Calculated properties

Compound; System; Method; Remark; Singlet energy relative to the triplet (without ZPE) [eV]
gaseous MoI5⁻; triplet, anion of: molybdenum pentaiodide; r²SCAN-D4//ωB97X-D3(BJ); the singlet is spin-contaminated, so the true gap is probably about twice this; 0.37
gaseous RhF(NH2)⁻; triplet, anion of: amidofluororhodium; B2GP-PLYP-D3(BJ)//ωB97X-D3(BJ); the singlet is spin-contaminated, so the true gap is probably about twice this; 0.35
gaseous RhClBr⁺; triplet, cation of: bromochlororhodium; PBE0-D3(BJ)//ωB97X-D3(BJ); "the singlet is spin-contaminated, so the true gap is probably about twice this; a ground state's spin is unsure"; 0.20
gaseous SeF⁺; triplet, cation of: selenium monofluoride; PBE0-D3(BJ)//ωB97X-D3(BJ); the singlet is spin-contaminated, so the true gap is probably about twice this; 0.39